{"compound": "amorphous phase of In-Ga-Zn-O with 4:1:1 cation stoichiometry", "system": "O atom (bonded to 3 In; 3.77 Å from the defect) at an O vacancy holding two H (charge +2; as one H on metal and a hydroxyl; the missing O was bonded to 4 In; nearest metals In at 2.1 Å, In at 2.2 Å, In at 2.3 Å, In at 2.7 Å and In at 3.6 Å)", "method": "r2SCAN", "remark": "not checked against measurements; a learned potential made the glass; includes a lasting rearrangement of the glass; without the cell's charged background, about 0.2 eV higher per unit of positive charge; with the core hole its sign may differ", "initial-state O 1s core-level binding energy shift relative to the O average in the defect-free film [eV]": -0.50, "change in the atom's initial-state O 1s binding energy on introducing the defect [eV]": 0.11}
{"compound": "O-site F dopant in amorphous InGaZnO (In/Ga/Zn = 2/2/1)", "system": "at an O site with original bond lengths of 1.88 and 1.93 Å (Ga–O) and 2.13 Å (In–O)", "method": "r2SCAN", "remark": "a learned potential made the glass; not checked against measurements; one site in one model; in a larger cell the conduction band may take its electrons", "trap depth Ec − Et (+/-) [eV]": -0.82}